## (110)Si/SiO<sub>2</sub> structure, Si atom (bonded to 3 Si at 2.35 to 2.41 Å; 2.1 Å from the defect's centre; 8.7 Å into the Si from the interface) at a Si vacancy (charge -1; spin moment 1 μB; 8.6 Å into the Si from the interface) in a stack
PBEsol ΔSCF on HSE06 geometries results
remark: atoms' shifts narrowly missed their lab check; one small model of the interface; the frozen core made Si's shifts 12% too large in test molecules
initial-state term of the Si 2p XPS chemical shift, measured from the mean peak position within the Si layer of the defect-free model: -0.41 eV
final-state contribution to the Si 2p core-level shift relative to the mean line inside defect-free Si: -0.40 eV

## surface reaction Al(CH<sub>3</sub>)<sub>2</sub>Cl* → Al(CH<sub>3</sub>)<sub>2</sub>* + Cl* on aluminum-terminated RuAl(100) precovered with 2.5 acac/nm², 1.61 nm² cell, acac: acetylacetonate
harmonic transition-state theory on RPBE//rev-vdW-DF2 results
remark: the saddle has no imaginary mode on a rigid slab; any barrier to entering the layer is left out; may be too fast, as any rise to the separated fragments isn't counted
log10 of the unblocked reaction probability per gas-surface encounter at 300 °C (no blocking by the layer): -13.9

## shorted PbTiO<sub>3</sub> FeCAP (P4mm phase, (001) orientation) with RuO<sub>2</sub>-terminated SrRuO<sub>3</sub>(001) on both sides, 17 cation planes thick, PbO-terminated, cubic perovskite SrRuO<sub>3</sub> electrodes strained to the film, abrupt single-domain model, with Ca replacing all outermost cations at the top interface, P pointing toward the top interface
LDA on r2SCAN+rVV10 geometries results
remark: the same calculation in HSE06 missed its lab check; sensitive to spin; a band edge is near the Fermi level in r2SCAN+rVV10, so carriers may spill into the film
electron Schottky barrier height with polarization pointing away from the interface: 0.93 eV
φ<sub>Bn</sub> at the interface where P points from the film into the electrode: -0.18 eV
hole barrier Φ<sub>h</sub> at the interface with negative bound polarization charge: 0.63 eV
hole SBH at the interface on the head side of the polarization vector: 1.74 eV

## (-111) face of monoclinic-phase ZrO<sub>2</sub> hydroxylated to 2.3 terminal and 2.3 bridging OH nm⁻² with 2.3 coadsorbed H<sub>2</sub>O nm⁻², C atom (in C2H6In; bonded to 3 H and In; one of 2 alike) of the adsorbed product of the step O-H* + InMe3 → O-InMe2* + CH4, surface coverage 0.75 nm⁻²
r2SCAN ΔSCF on r2SCAN+rVV10 geometries results
remark: not checked against measurements; the product may have lower forms
C 1s core-level shift relative to C bonded to 3 H and In in gas-phase InMe3: -0.61 eV
C 1s ΔE<sub>i</sub>, initial-state part, relative to C bonded to 3 H and In in gaseous TMIn: 0.28 eV
ΔE<sub>FS</sub>(C 1s) relative to C bonded to 3 H and In in gaseous InMe3: -0.89 eV